First-principles data

With HSE06 ΔSCF on r²SCAN+rVV10 geometries, we obtain for chlorinated α-Al2O3(0001), with 5.1 terminal Cl and 5.1 bridging OH per nm² (remark: its lab check passed, but had no case like this; its calibration, in a metal, may not carry over) an aluminum 2p3/2 ionisation energy (interior line, approx. 6 Å below the surface, relative to vacuum, calibrated against a single measured line) of 81.29 eV.